First-principles data

PBEsol gives PbSb2O6 (P-31m) (-0.75% uniaxial strain along [1-100]) a reciprocal of the direction-averaged inverse hole effective mass of 0.669 mₑ, a ΔE vs. the undeformed cell of 0.422 meV per atom and a stress along the uniaxial loading direction (positive for tension) of -1.128 GPa.

LDA gives C6H2B2Cl2Se4 (#2) (at p = 2 GPa) (remark: doubtful) a reciprocal of the direction-averaged inverse hole effective mass of 2.044 mₑ.

PBEsol predicts that Ba2LaTaO6 (C2/m) (+0.5% uniaxial strain along [100]) (remark: doubtful) has a reciprocal of the direction-averaged inverse hole effective mass of 1.466 mₑ.

r²SCAN predicts that LiVOsSn (#216) has a reciprocal of the direction-averaged inverse hole effective mass of 0.579 mₑ, an arithmetic mean of the Voigt and Reuss shear moduli of 59.56 GPa, an E_VRH of 160.2 GPa, a stiffness matrix element C11 of 236.3 GPa and a stiffness matrix element C12 of 140.4 GPa.

r2SCAN+rVV10 gives CsMg3ZnPAs2 (#25) (-1% isotropic strain within the (010) plane) a reciprocal of the direction-averaged inverse hole effective mass of 0.440 mₑ and an optical transition energy (median) of 4.410 eV.

r²SCAN gives GeSc2Te4 (#82) (at the lattice parameters of GeIn2Te4) a reciprocal of the direction-averaged inverse hole effective mass of 0.723 mₑ.

TASK gives BaPdS2 (Cmcm) (-1% biaxial strain in the (001) plane) (remark: doubtful) a reciprocal of the direction-averaged inverse hole effective mass of 1.333 mₑ.

r2SCAN+D3(BJ)-ATM predicts that C10H8I2N2Pt (C2/c) (at 1.5 GPa) (remark: doubtful) has a reciprocal of the direction-averaged inverse hole effective mass of 2.351 mₑ.

vdW-DF3-opt2 gives K2LiGaF6 (Fm-3m) (at 7.5 GPa) (remark: doubtful) a reciprocal of the direction-averaged inverse hole effective mass of 2.284 mₑ.

r²SCAN predicts that LiLuS2 (#166) (-1.5% isotropic strain within the (0001) plane) has a reciprocal of the direction-averaged inverse hole effective mass of 0.549 mₑ, a ΔE vs. the undeformed cell of 4.251 meV per atom and a mean in-plane stress (negative in compression) of -2.394 GPa.

rVV10 gives C6H14S5 (#5) (at p = 3 GPa) a reciprocal of the direction-averaged inverse hole effective mass of 1.367 mₑ.

rVV10 predicts that C20H16Br2 (#2) (at p = 1.5 GPa) has a reciprocal of the direction-averaged inverse hole effective mass of 2.834 mₑ.